Calculated properties

Mg3RhPd2In3 (P-62m) by r2SCAN meta-GGA -> elastic stiffness constant C11 146 GPa, elastic stiffness constant C12 89.6 GPa, elastic stiffness constant C13 75.6 GPa, elastic stiffness constant C33 81.2 GPa, elastic stiffness constant C44 42.7 GPa
hexagonal Sc3La (No. 187) by r2SCAN meta-GGA -> La 5d electron count per atom (filled states) 2.7, occupied La 5d band centre relative to EF -1.12 eV, La 4f electron count per atom (filled states) 0.1, occupied La 4f band centre relative to EF -0.62 eV, Sc 3d electron count per atom (filled states) 1.8, occupied Sc 3d band centre relative to EF -0.82 eV
orthorhombic La2Ge3 (No. 71) by r2SCAN meta-GGA -> ε2^inter(0.5 eV) 45, ε2^inter(0.75 eV) 36, ε2^inter(1 eV) 28, ε2^inter(1.25 eV) 31, ε2^inter(1.5 eV) 30, ε2^inter(2 eV) 21
La4GdSe5 (R-3m) by r2SCAN+rVV10 -> ⟨q_Bader⟩(La) 1.52 e, ⟨q_Bader⟩(Gd) 1.60 e, ⟨q_Bader⟩(Se) -1.54 e
hexagonal CuPaGe (No. 187) by r2SCAN meta-GGA -> Pa 6d PDOS at EF (states/eV/Pa atom) 0.27, Pa 5f PDOS at EF (states/eV/Pa atom) 0.73, Cu 3d PDOS at EF (states/eV/Cu atom) 0.062, Ge 4s PDOS at EF (states/eV/Ge atom) 0.006, Ge 4p PDOS at EF (states/eV/Ge atom) 0.019
MnNi14Zn (Amm2) by r2SCAN meta-GGA -> (ρλ)_max (worst transport axis) 10.7 ×10⁻¹⁶ Ω m², spin polarisation of the current 62 %
HfRhGa4 (Cmcm) by r2SCAN meta-GGA -> Hf 5d PDOS at EF (states/eV/Hf atom) 0.60, Rh 4d PDOS at EF (states/eV/Rh atom) 0.28, Ga 4s PDOS at EF (states/eV/Ga atom) 0.033, Ga 4p PDOS at EF (states/eV/Ga atom) 0.15
Fe2Co4Ge2C (I4/mmm) by r2SCAN meta-GGA -> mean atoms-in-molecules (AIM) basin volume for Fe 10.0 Å3, mean atoms-in-molecules (AIM) basin volume for Co 10.6 Å3, mean atoms-in-molecules (AIM) basin volume for Ge 14.3 Å3, mean atoms-in-molecules (AIM) basin volume for C 8.2 Å3